DFT results

GeLi2MgS4 in I-4, No. 82 by DFT (r2SCAN) -> magnetic moment 0.0 μB per atom
BaMgO2 in P3121, No. 152 by r2SCAN0 -> formation energy -2.8 eV per atom
Cu3RbSe2 in P-3m1, No. 164 by strained cells' levels (r2SCAN, without spin-orbit coupling) -> electrons' deformation potential 1.7 eV
MgCd4O5 in P3m1 by Boltzmann equation in the hybrid HSE06 -> share of the lattice thermal conductivity that is tunnelling between modes at 300 K by the Boltzmann equation in HSE06 2.53 %, ratio of the best direction's lattice thermal conductivity to the worst's at 300 K by the Boltzmann equation in HSE06 2.06, lattice thermal conductivity in its worst direction at 300 K by the Boltzmann equation in HSE06 6.50 W/(m K), mean width of the phonons, as a share of their frequency, at 300 K by the Boltzmann equation in HSE06 1.07 %, mean lattice thermal conductivity in HSE06 at 300 K 11.1 W/(m K)